Calculated properties

Crystal & Symmetry & Method & Remark & Result \\
\hline
Cu3P & P63cm & r2SCAN & - & ε$_2$ at 3 eV excluding the intraband (Drude) term 17; ε$_2$ at 5 eV excluding the intraband (Drude) term 7.8 \\
Na$_3$Sr$_2$SbO$_6$ & C2/m & r2SCAN shifted to the HSE06 gap & - & n (λ = 589 nm, E nearly ⊥ ab) 1.75; n(589 nm) at 5° from the a axis 1.78; refractive index along the b axis at 589 nm 1.79 \\
Nb$_{12}$Sn$_3$As & Pmmm & r2SCAN & - & total DOS at the Fermi energy calculated with SOC 1.20 per eV per atom \\
HoHP$_4$O$_{12}$ & P2$_1$/c & r2SCAN & - & electron density-of-states effective mass 0.55 mₑ; effective density of states at the conduction band edge at 300 K 1e+19 cm^-3; energy separation to the next conduction band 0.78 eV; hole eff. mass 47 mₑ; m$_h$* (DOS) 20 mₑ; valence-band effective DOS at 300 K 2.3e+21 cm^-3 \\
CrNiPt2 & I4/mmm & r2SCAN & - & chromium 3d density of states at the Fermi energy per eV per chromium atom 0.95; nickel 3d density of states at the Fermi energy per eV per nickel atom 1.32; platinum 5d density of states at the Fermi energy per eV per platinum atom 0.56 \\
V$_6$GeP & Pm$\bar{3}$ & r2SCAN & - & V 3d orbital occupancy per atom 4.1; normalized first moment of the occupied V 3d projected density of states about E$_F$ -1.52 eV; Ge 4s orbital occupancy per atom 1.3; normalized first moment of the occupied Ge 4s projected density of states about E$_F$ -9.77 eV; Ge 4p orbital occupancy per atom 3.3; normalized first moment of the occupied Ge 4p projected density of states about E$_F$ -3.62 eV \\
Ag$_2$SbTeS$_4$ & C2/c & r2SCAN & - & silver 4d density of states at the Fermi energy per eV per silver atom 0.11; antimony 5s density of states at the Fermi energy per eV per antimony atom 0.11; antimony 5p density of states at the Fermi energy per eV per antimony atom 0.057; tellurium 5s density of states at the Fermi energy per eV per tellurium atom 0.024; tellurium 5p density of states at the Fermi energy per eV per tellurium atom 0.98; sulfur 3p density of states at the Fermi energy per eV per sulfur atom 0.34 \\
Sc4CSb2 & I4/mmm & r2SCAN & metallic, and in good metals electrons carry most of the heat & bulk/shear modulus ratio 1.77; longitudinal sound velocity 5.45 km/s; shear sound velocity 3.10 km/s; Debye velocity 3.44 km/s; T$_{Debye}$ 372 K; minimal lattice thermal conductivity (k$_{min}$) 0.85 W/m·K \\